| Formula | Symmetry | Case | Method | Result | experiment |
|---|---|---|---|---|---|
| α-vanadium pentoxide | Pmmn | - | HSE06+D3(BJ) | computed energy band gap 3.55 eV | band gap 2.24 eV (single crystal, semiconducting state) |
| Ca2BiSb2 | Immm | -1.2% biaxial strain in the (100) plane | PBEsol+D3(BJ) | density of states within about 0.2 eV of the Fermi energy 0.385 states/eV per atom; strain-induced change in total energy 1.606 meV per atom; average of the two in-plane principal stresses (tension taken as positive) -0.814 GPa | - |